First-principles data

Formula, System, Functional, Remark, Result
non-crystalline InGaZnO4, "O vacancy holding one H (charge 0; as H on metal; the missing O was bonded to 1 In and 3 Zn; nearest metals In at 1.6 Å, Zn at 2.2 Å, Zn at 2.3 Å, Zn at 3.0 Å and In at 3.2 Å)", HSE06 on r²SCAN geometries, not checked against measurements; a learned potential made the glass; it may ionize in a larger cell; this form is never the stable one in HSE06, "standard deviation of the whole ESR pattern from In, Ga and H hyperfine splittings 464.9 mT; standard deviation of the whole ESR pattern from In, Ga and H hyperfine splittings (without the nucleus that adds most) 21.7 mT; participation ratio of the spin (as a share of a cell of about 170 atoms) 0.041"
non-crystalline Ga2O3, "O vacancy holding one H (charge 0; as H on metal; the missing O was bonded to 3 Ga; nearest metals Ga at 1.4 Å, Ga at 1.8 Å, Ga at 2.6 Å, Ga at 3.4 Å and Ga at 3.5 Å)", r²SCAN, not checked against measurements; a learned potential made the glass; this form is never the stable one in HSE06, "standard deviation of the whole ESR pattern from In, Ga and H hyperfine splittings 87.4 mT; standard deviation of the whole ESR pattern from In, Ga and H hyperfine splittings (without the nucleus that adds most) 14.1 mT; participation ratio of the spin (as a share of a cell of about 180 atoms) 0.033"
"In-Ga-Zn oxide (amorphous, 1:4:1 metal atomic ratio)", "O vacancy (charge +1; the missing O was bonded to 3 Ga; nearest metals Ga at 1.6 Å, Ga at 1.8 Å, Ga at 2.4 Å, Ga at 3.6 Å and Ga at 3.7 Å)", r²SCAN, not checked against measurements; a learned potential made the glass; this form is never the stable one in HSE06, "standard deviation of the whole ESR pattern from In, Ga and H hyperfine splittings 62.7 mT; standard deviation of the whole ESR pattern from In, Ga and H hyperfine splittings (without the nucleus that adds most) 32.4 mT; participation ratio of the spin (as a share of a cell of about 170 atoms) 0.041"
"In-Ga-Zn oxide (amorphous, 2:1:2 metal atomic ratio)", "interstitial H (charge 0; as H on metal; nearest metals Zn at 1.7 Å, Zn at 2.8 Å, Ga at 2.9 Å, In at 3.2 Å and In at 3.3 Å)", HSE06 on r²SCAN geometries, not checked against measurements; a learned potential made the glass; the structure isn't a minimum in HSE06; this form is never the stable one in HSE06, "standard deviation of the whole ESR pattern from In, Ga and H hyperfine splittings 19.5 mT; standard deviation of the whole ESR pattern from In, Ga and H hyperfine splittings (without the nucleus that adds most) 4.7 mT; participation ratio of the spin (as a share of a cell of about 160 atoms) 0.029"
amorphous Ga-Zn oxide (Ga:Zn = 5:1), "O vacancy (charge +1; the missing O was bonded to 2 Ga and 2 Zn; nearest metals Ga at 2.0 Å, Ga at 2.1 Å, Zn at 2.5 Å, Zn at 2.7 Å and Ga at 3.1 Å)", r²SCAN, not checked against measurements; a learned potential made the glass; this form is never the stable one in HSE06, "standard deviation of the whole ESR pattern from In, Ga and H hyperfine splittings 155.9 mT; standard deviation of the whole ESR pattern from In, Ga and H hyperfine splittings (without the nucleus that adds most) 9.5 mT; participation ratio of the spin (as a share of a cell of about 170 atoms) 0.029"
amorphous Ga-Zn-O with Ga:Zn = 1:1, "O vacancy holding one H (charge 0; as H on metal; the missing O was bonded to 2 Ga and 1 Zn; nearest metals Ga at 1.6 Å, Ga at 1.9 Å, Zn at 2.5 Å, Zn at 3.0 Å and Zn at 3.3 Å)", LAK on r²SCAN geometries, not checked against measurements; a learned potential made the glass; this form is never the stable one in HSE06, "standard deviation of the whole ESR pattern from In, Ga and H hyperfine splittings 84.1 mT; standard deviation of the whole ESR pattern from In, Ga and H hyperfine splittings (without the nucleus that adds most) 8.2 mT; participation ratio of the spin (as a share of a cell of about 160 atoms) 0.042"